Calculated properties

Ga<sub>2</sub>AlAs<sub>3</sub> [I-4m2, tetragonal], Sn<sub>Ga</sub>, -1.2% biaxial strain in the (001) plane, 1/10 doping / GGA-PBEsol / calculated widest gap near the Fermi level 0.666 eV / calculated gap between filled and empty levels 0.000 eV
Nb<sub>2</sub>Rh<sub>3</sub>Zn [P4/mmm, tetragonal] / HSE / calculated band gap 0.00 eV
NaLiTe [P-62m, hexagonal], Bi<sub>Te</sub> (next to 6 Li and 3 Na), 1-in-9 replacement / GGA-PBEsol (remark: doubtful) / net spin moment of the cell 0.406 μB / largest spin moment on one atom 0.108 μB
Ti<sub>2</sub>MoRh<sub>9</sub> [P4/mmm, tetragonal], v<sub>Ti</sub><sup>×</sup>, supercell size: 48 atoms / r2SCAN+SOC / density of states within about 0.4 eV of the Fermi level 0.786 states/eV per atom
KAlSiO4 [I-4], Pb substituting for Al, 1 in 4 / HSE / calculated widest gap near the Fermi level 3.265 eV / calculated gap between filled and empty levels 1.457 eV / net spin moment of the cell 1 μB / largest spin moment on one atom 0.237 μB
NiV2Se6 [C2/m] / vdW-DF-cx / density of states within about 0.2 eV of the Fermi level 0.308 states/eV per atom
MgHfTi<sub>2</sub>O<sub>7</sub> [C2, monoclinic], Se<sub>O</sub> (site 1 of 4), 1-in-21 replacement / HSE / lattice constant a 6.372 Å / lattice constant b 8.954 Å / lattice constant c 5.208 Å / mean distance from the doped site to its 3 nearest neighbours 2.522 Å / change in volume per atom 2.360 %
Cu<sub>3</sub>Ru<sub>3</sub>Nb<sub>2</sub> [P-3m1, trigonal] / OFR2 (remark: doubtful: it includes the strain energy of another functional's geometry) / formation energy -0.10 eV per atom
Sc3Rh2Al [P4/mmm], neutral Rh-on-Sc antisite (next to 4 Al, 4 Rh and 6 Sc), 24-atom cell / HSE / density of states within about 0.4 eV of the Fermi level 0.371 states/eV per atom
In<sub>3</sub>Al<sub>2</sub>P<sub>3</sub>Sb<sub>2</sub> [Cm, monoclinic] / r²SCAN / calculated widest gap near the Fermi level 0.900 eV / calculated gap between filled and empty levels 0.900 eV
CaPdBN [P4/nmm, tetragonal], Ba<sub>Ca</sub>, 1-in-16 replacement / r²SCAN / lattice constant a 3.786 Å / lattice constant c 7.626 Å / mean distance from the doped site to its 5 nearest neighbours 2.776 Å / change in volume per atom 1.429 %
fergusonite YNbO4 [C2/c], Co substituting for Nb, 1 in 4 / r²SCAN / calculated widest gap near the Fermi level 1.635 eV / calculated gap between filled and empty levels 0.880 eV; vs measured: undoped YNbO4 (C2/c): optical gap = 4.1 eV (absorbance spectrum)
BaCaAu2Sb2 [P-3m1], neutral Ba vacancy, 24-atom cell / HSE / calculated gap between filled and empty levels 0.000 eV
SrNiTeO<sub>6</sub> [P312, trigonal] / SevenNet-0 (machine-learned potential) / volume 13.7 Å³ per atom
NiSiSe, (100) film, about 8 Å thick, with Te for the outermost Se / GGA-PBEsol / mean distance to the nearest neighbour 2.252 Å / height between the outermost atoms 7.689 Å / distance from a replaced site to the nearest atom of the rest of the film 2.509 Å
MnPdS<sub>2</sub> [R-3m, rhombohedral], (11-20) face, t<sub>film</sub> = 9.3 Å / HSE / magnetic moment 0.75 μB per atom